DFT results

compound  symmetry  case  functional  remark  average electron effective mass [m_0]
La2ScAlO6  I4/m  -  r2SCAN meta-GGA  -  0.67
monoclinic ordered Sb₂S₁.₅Se₁.₅  P2₁/m  (001)-plane biaxial strain: +1%, cell clamped out of plane  PBE+D3(BJ)  -  0.39
rhombohedral Sc₂InAlO₆  R3  biaxially strained by +1% in the (0001) plane  mBJ  doubtful  3.20
trigonal InGa₃Se₃S  P3m1  (0001)-plane biaxial strain: +2%, cell clamped out of plane  r2SCAN+rVV10  -  0.15
tetragonal ordered In₀.₅Sc₀.₅N  P4̄m2  -  SCAN  -  0.27
cubic Ba₂ZrTiO₆  Fm3̄m  under uniaxial strain of -1.5% in the [111] direction  RPBE  doubtful: the result may have an error that comes from the set-up or the analysis  0.63
Si8CGe7  C2  +1.5% biaxial strain in the (001) plane  r2SCAN meta-GGA  -  0.29
orthorhombic ordered W₀.₇₅Mo₀.₂₅O₃  Pmmm  -  DFT (PBE)  doubtful  0.23
monoclinic SnGe₃S₂Se₂  Pm  under uniaxial strain of -2.4% in the [010] direction  rev-vdW-DF2  doubtful  0.39
calcite lutetium borate  R3̄c  biaxially strained by -1% in the (0001) plane  PBE+D3(BJ)  -  0.48
Cd5BeS3Se3  P3m1  -  r2SCAN meta-GGA  -  0.15
InGaAlN3  Cmc21  +1.5% biaxial strain in the (010) plane  PW91  -  0.17
Sn₃S₂Se₄  -  nanosheet, biaxial in-plane strain ε = +0.8%  optB88-vdW  doubtful  0.35
In₄TeSeS₂  -  nanosheet  BLYP  -  0.21
antimony telluride  -  nanosheet  DFT (PBEsol)  -  0.09
HfZrS4  P-4m2  -  DFT (PBEsol)  -  0.48
Sc3InN4  P21/m  -1.5% uniaxial strain along [100]  DFT (PBE)  -  0.49
In2Al2SbAs3  Pm  -  RPBE  -  0.06
tetragonal SrBaZr₂O₆  P4/mmm  -  DFT (PBE)  -  0.51
tetragonal Sc₂TaNbO₈  I4̄  -  r2SCAN+rVV10  -  2.38
monoclinic ScGaAl₂N₄  Cm  under 5 GPa  DFT (PBEsol)  -  0.29
wurtzite AlN  P63mc  +1% biaxial strain in the (10-10) plane, other dimensions held  DFT (PBEsol)  -  0.28
tetragonal Ge₂ZrTiO₆  P4mm  -  mBJ  -  1.37
orthorhombic ZnSiN2  Pna21  +1.5% uniaxial strain along [100], other dimensions held  DFT (PBE)  -  0.32
rhombohedral ZnSc₂TiO₆  R3  -  DFT (PBE)  -  1.91
orthorhombic TiWO₅  Pmc2₁  biaxially strained by -2% in the (001) plane  DFT (PBE)  doubtful  1.00
monoclinic ordered CdSe₀.₂₅Te₀.₇₅  Cm  biaxially strained by +2.4% in the (100) plane  PW91  -  0.05
ZrSiC2  P63mc  -  PW91  -  0.22
trigonal Sc₂GeSb₂Se₇  P3̄m1  -  DFT-LDA  doubtful: the gap is so narrow that the bands may be inverted  0.28
monoclinic ScYGaN₃  Cm  -  DFT-LDA  -  0.33
monoclinic GeSiAs₂O  Cc  -  DFT (PBEsol)  -  0.34
LiInO2  I41/amd  +1.5% biaxial strain in the (001) plane  r2SCAN+rVV10  -  0.31